{"formula": "Cl₂LiRb", "sg": "Cmcm", "xc": "r2SCAN0", "calculated lowest direct bandgap [eV]": 7.65, "density [g/cm^3]": 2.54, "energy above the convex hull of competing phases [meV/atom]": -4}
{"formula": "Li₂NNa", "sg": "R3̄m", "xc": "hybrid DFT (HSE06)", "calculated lowest direct bandgap [eV]": 0.50}
{"formula": "Nd₂S₂Te", "sg": "P3̄m1", "xc": "hybrid DFT (HSE06)", "remark": "4f levels left out", "calculated lowest direct bandgap [eV]": 2.78, "calculated fundamental gap including spin–orbit effects [eV]": 2.27}
{"formula": "Bi₂Br₉Rb₃", "sg": "P3̄m1", "xc": "hybrid DFT (HSE06)", "calculated lowest direct bandgap [eV]": 3.13, "lab value": "Bi2Br9Rb3 (orthorhombic, Pnma): band gap 2.62 eV"}
{"formula": "Be₂N₂Zn", "sg": "P4̄m2", "xc": "hybrid DFT (HSE06)", "calculated lowest direct bandgap [eV]": 4.34, "density [g/cm^3]": 4.42}
{"formula": "tetragonal Ba₂Cu₃O₆Y", "xc": "DFT (r2SCAN)", "calculated lowest direct bandgap [eV]": 0.56}
{"formula": "SrCaPb", "sg": "Pnma", "xc": "hybrid DFT (HSE06)", "calculated lowest direct bandgap [eV]": 0.62}
{"formula": "BaGeH₂O₄", "sg": "Fdd2", "xc": "hybrid DFT (HSE06)", "calculated lowest direct bandgap [eV]": 5.77}
{"formula": "Cd₂Se₄Sn", "sg": "Imma", "xc": "hybrid DFT (HSE06)", "calculated lowest direct bandgap [eV]": 0.39}
{"formula": "tetragonal potassium azide", "xc": "DFT (PBEsol)", "calculated lowest direct bandgap [eV]": 4.18}
{"formula": "potassium trifluorocuprate(II) (KCuF₃)", "sg": "Pm3̄m", "xc": "hybrid DFT (HSE06)", "calculated lowest direct bandgap [eV]": 2.18}
{"formula": "RbH2PO4", "sg": "I-42d", "xc": "DFT (r2SCAN)", "calculated lowest direct bandgap [eV]": 6.23}